First-principles data

Within r²SCAN+rVV10, a single Mo adatom on Ta(110) with 0.25 ML Zr substituted into the top layer (remark: the slab's magnetism may be an artefact; the added element's arrangement is assumed) is found to have a nearest-neighbour distance to Ta at the preferred adsorption site of 2.49 Å, an adatom height at the lowest-energy site, relative to the outermost atom of the clean surface of 1.40 Å, an atoms-in-molecules (AIM) charge at the lowest-energy site of -0.66 e and a magnitude of the Hirshfeld atomic spin population N↑ − N↓ of the adatom at the minimum-energy site of 0.00 Bohr magnetons.
The reaction O-H* + Ru(tmm)(CO)3 → O-Ru(CO)3(tmm·H)* (Ru(tmm)(CO)3 = tricarbonyl(trimethylenemethane)ruthenium) on β-Si₃N₄(0001) surface terminated with 6.0 OH nm⁻² and 6.0 NH nm⁻² (10 Pa gas pressure, 1.50 nm² cell) was studied in transition-state theory on r²SCAN+rVV10 (remark: this method missed its lab check on sticking probabilities; a lower path may exist; the product can fall back, so it assumes a further step that takes 1 s; the slab has a lower form), where its lg(r_net / s⁻¹) per site, competing pathways excluded, T = 150 °C equals -10.5, its lg(r_net / s⁻¹) per site, competing pathways excluded, T = 250 °C equals -9.5, its lg(r_net / s⁻¹) per site, competing pathways excluded, T = 350 °C equals -10.2 and its lg(r_net / s⁻¹) per site, competing pathways excluded, T = 450 °C equals -10.7.
Within PBEsol on r²SCAN+rVV10 geometries, an unsupported (110) nanosheet of 10 cation layers taken from cubic rock-salt AlN (Fm-3m) (bare surfaces) (remark: not checked against measurements) is found to have a surface energy γ (mean of both faces) of 3.43 J m-2, an E − E_bulk(wurtzite, P63mc) of 698.2 meV per cation, an energy of the crystal that it was cut from relative to the bulk wurtzite (P63mc) phase of 207.2 meV per cation and a magnitude of the vacuum-level offset between the two faces of 0.01 eV.
AsH₃ adsorbed on bare θ-TaN(0001), ending in Ta (coverage 1.12 per nm², reacted: split into AsH (on Ta) and 2 × H (on Ta), 2 As-H bonds opened) was studied in rev-vdW-DF2 (remark: the surface is metastable, as it has a lower form), where its minimum As-Ta distance between adsorbate As and surface Ta equals 2.63 Å.
Within ωB97M-V//PBE0-D3(BJ), the gas-phase reaction BiH2(iBu) → BiH2 + iBu (remark: not checked against measurements) is found to have a bond dissociation energy at 298 K (as an enthalpy) of 192.3 kJ/mol, a ΔGr at 298 K and 1 bar of 141 kJ/mol, a ΔGr at 500 K and 1 bar of 105 kJ/mol and a ΔGr at 700 K and 1 bar of 69 kJ/mol.
antipolar orthorhombic (Pbca) ZrO₂ doped with 6.25 cat.% Al, charge-compensated by oxygen vacancies on 1.56% of the O sites (on a (001) polar-phase template at +2% epitaxial strain, in its own energetically favored orientation, one Zr₃₀Al₂O₆₃ quasirandom configuration) was studied in r²SCAN+rVV10, where its average effective coordination number of Al equals 4.8, its average bond length of Al equals 1.916 Å, its average effective coordination number of Zr equals 6.7, its average bond length of Zr equals 2.157 Å, its average effective coordination number of O equals 3.3 and its average bond length of O equals 2.136 Å.
Within ωB97M-V/C-PCM//B3LYP-D4 with no outer waters, the complexation equilibrium [CeF(H₂O)₇]²⁺ + F⁻ ⇌ [CeF₂(H₂O)₆]⁺ + H₂O in water (remark: the same calculation in ωB97M-V/SMD missed its lab check) is found to have a log₁₀ K_bind (25 °C) of 19.6.
Within optB88-vdW//rev-vdW-DF2, the reaction Cu(iPr-amd)* + H* → Cu* + HiPr-amd* on Al-terminated θ-CuAl2(001) (HiPr-amd: N,N'-diisopropylacetamidine, iPr-amd: N,N'-diisopropylacetamidinate) (remark: the same calculation in rev-vdW-DF2 missed its lab check; the saddle is only one stage's, and another may be higher; DFT didn't follow the whole path) is found to have an activation barrier with respect to the separately adsorbed reactants of 1.51 eV.